DFT results

r2SCAN run on Be19S19Si (P3), (10-11) surface finished: surface energy = 0.9 J/m²
r2SCAN+rVV10 run on GaSe2Y (R-3m) finished: net moment = 0.0 μB per atom
r2SCAN run on Ni2Te2Ti (Pnma) finished: density = 6.92 g/cm³, energy above competing phases = 55 meV/atom, cohesive energy = 4.19 eV/atom, states at Fermi level = 0.71 per eV per atom
the study of a defect in HSE06 (with r2SCAN's lattice and size correction) run on CsS2ScSeZn (Cmc21), P replacing S finished: defect's donor level by HSE06, below the conduction-band bottom = 2.44 eV, defect's acceptor level by HSE06, above the valence-band top = 0.76 eV, defect's deepest level by HSE06, from the nearer band edge = 0.76 eV
HSE06 run on Mg4Se3Te (R-3m) finished: computed band gap = 1.1 eV
r2SCAN+rVV10 run on Ba2LaN2 (R-3m) finished: density = 5.39 g/cm³, energy above competing phases = 19 meV/atom, cohesive energy = 4.66 eV/atom, states at Fermi level = 0.43 per eV per atom
PBEsol run on AlOs4ScTaTi (P4/mmm), (113) surface finished: work function = 4.4 eV
r2SCAN+rVV10 run on GaAlN2 (I-42d), (102) surface finished: ionization potential = 5.9 eV
r2SCAN run on KCo4Ga6 (Cmmm) finished: mean surface energy of the equilibrium shape = 0.62 J/m², share of the equilibrium shape on its main form of face = 49 %, flatness of the equilibrium shape = 2.49, elongation of the equilibrium shape = 1.04, sphericity of the equilibrium shape = 0.81, formation energy of a 5 nm particle = 0.045 eV per atom
r2SCAN+rVV10 run on VO2F·H2O (Pc) finished: density = 3.11 g/cm³, cohesive energy = 4.71 eV/atom
r2SCAN+rVV10 run on calcium carbodiimide (P63/mmc) finished: density = 2.32 g/cm³, energy above competing phases = -448 meV/atom, cohesive energy = 5.93 eV/atom [experiment: CaCN2 (hexagonal, R-3m): density = 2.29 g/cm³ (298 K)]
r2SCAN run on Ba2MgO3 (Immm), (110) surface (remark: may be polar) finished: surface energy = 0.8 J/m²
r2SCAN run on AlLaN2 (P212121) finished: computed band gap = 2.6 eV
HSE06 run on Br2Ge2I2PdTe2 (P-3m1) finished: computed least direct gap = 0.63 eV, computed band gap with spin-orbit coupling = 0.31 eV
BEEF-vdW run on La2O2Te (I4/mmm) finished: energy of formation = -3.0 eV per atom
r2SCAN run on CHfN4Sc3 (Cmmm) finished: energy of formation = -1.7 eV per atom